Calculated properties

| Crystal | Method | Result |
|---|---|---|
| 4-coordinated vacancy neighboring one dopant atom in Si-doped polar HfO2 for Δμ(O) = −1.5 eV | HSE06 | structural relaxation energy associated with the first electron 1.37 eV; E_opt of the first trapped electron 3.25 eV; U parameter of the defect centre -0.380 eV |
| fourfold-coordinated vacancy adjacent to Ti in ZrO2 at Δμ(O) = −4 eV | VASP (HSE06 single points, Freysoldt) | structural relaxation energy associated with the first electron 1.08 eV; E_opt of the first trapped electron 2.92 eV |